Calculated properties

When Ca₂MgRh₄Ge₃(001) (P4̄m2, No. 115) (outermost layer Ge, subsurface 2 Rh and, on the other side, outermost layer Ca, subsurface Rh) is calculated with r²SCAN, the average surface energy of the two slab faces is 1.31 J/m² and the half the trace of the mean surface stress tensor (tensile positive) is 1.1 N/m.

When the (100) surface of SrBiS2F (P4/nmm) (ending in SrBiS2F over SrBiS2F) is calculated with r2SCAN+rVV10, the Sr surface-atom displacement along the outward normal, referenced to the slab center is -0.22 Å, the Bi surface-atom displacement along the outward normal, referenced to the slab center is -0.15 Å and the F surface-atom displacement along the outward normal, referenced to the slab center is 0.14 Å.

When the (110) surface of TiFeCoGa (F-43m) (ending in TiFeCoGa over TiFeCoGa) is calculated with r²SCAN, the surface energy γ is 2.70 J/m².

When H at an interstitial site in SrAl₄O₇ (C2/c, No. 15) is calculated with DD-RSH-CAM, the transition level ε(1+/1-) measured from the VBM is 5.81 eV and the transition level ε(1+/1-) measured down from the CBM is 2.24 eV.

When F substituting for Se in ordered MgSe₀.₇₅S₀.₂₅ (Pmn2₁, No. 31) (site 4b at 0.25 0.33 0.12) is calculated with r2SCAN+rVV10 with HSE06 band edges, the emission FWHM at 300 K for hole capture in charge state 0 is 0.55 eV.

When Li substituting for Mg in chalcopyrite MgSiP₂ is calculated with r2SCAN with HSE06 band edges (remark: further charges may be stable), the transition level ε(0/1-) measured from the VBM is 0.46 eV and the transition level ε(0/1-) measured down from the CBM is 1.54 eV.

When B on Sn's site in rutile SnO2 (P42/mnm) (in the growth that favours it most) is calculated with r2SCAN with HSE06 band edges, the E_f(q = +3, E_F = E_VBM) is 1.87 eV, the E_f(q = +2, E_F = E_VBM) is 2.28 eV, the E_f(q = +1, E_F = E_VBM) is 3.95 eV, the E_f(q = 0, E_F = E_VBM) is 4.40 eV and the E_f(q = -1, E_F = E_VBM) is 5.98 eV.

We ran r2SCAN+rVV10 on a random mixed crystal of Zr₀.₂₅₉Hf₀.₇₄₁Se₂ (P3̄m1, No. 164) and found that its mixing enthalpy ΔH_mix is 0.3 meV atom⁻¹, its alloy interaction parameter is 0.005 eV per shared site, its theoretical density is 6.86 g cm⁻³ and its relative volume deviation from Vegard's law is 0.0 %.

We ran r2SCAN+rVV10 with HSE06 band edges on interstitial H in AgHg2AlTe4 (I-42m) (in the growth that favours it most) and found that its ΔH_f (E_F = E_VBM + E_g/2) is 1.46 eV.

We ran r2SCAN+rVV10 on PuSnBr₆ (C2/m, No. 12) and found that its magnitude of the Pu spin magnetic moment with spin-orbit coupling is 3.92 Bohr magnetons.

We ran r2SCAN with HSE06 band edges on a B self-interstitial in gamma-B (remark: further charges may be stable) and found that its transition level ε(3+/2+) measured from the VBM is 0.41 eV, its transition level ε(3+/2+) measured down from the CBM is 1.80 eV, its transition level ε(2+/1+) measured from the VBM is 0.49 eV, its transition level ε(2+/1+) measured down from the CBM is 1.73 eV, its transition level ε(1+/0) measured from the VBM is 2.17 eV and its transition level ε(1+/0) measured down from the CBM is 0.04 eV.

When P on S's site in RhSF (P3m1) (in the growth that favours it most) is calculated with r2SCAN+rVV10 with HSE06 band edges, the ΔH_f (E_F = E_VBM + E_g/2) is 4.32 eV.